## clean NiO(100), etch step CF3I(g) → CF3 (near the surface, with no covalent bond to it) + I (on 2 Ni) (CF3I breaking its C-I bond), surface area of 1.38 nm² per cell
r²SCAN+rVV10 results
remark: not checked against measurements; a structure isn't fully relaxed; no Hubbard U
intrinsic barrier from the adsorbed state: 1.06 eV
ΔE_TS (relative to the separated reactants): 0.39 eV
effective activation energy E_a,eff (largest uphill climb from any state to a later one): 1.06 eV